Simulation summary

* LaY<sub>3</sub>Hf<sub>4</sub>O<sub>14</sub> (space group R-3m), -1% biaxial strain parallel to (0001): DFT-r2SCAN effective mass of electrons 0.69 m0
* Pb<sub>4</sub>SnSTe<sub>4</sub> (space group I4/mmm): EV93 effective mass of electrons 0.29 m0
* In<sub>3</sub>GaTe<sub>4</sub>, ultrathin sheet, uniaxial Δa/a<sub>0</sub> = +1.5%, with a the shortest lattice vector: DFT-PBEsol effective mass of electrons 0.18 m0
* Pb7SSe4Te2 (space group R-3m): DFT-PBEsol (remark: doubtful) effective mass of electrons 0.11 m0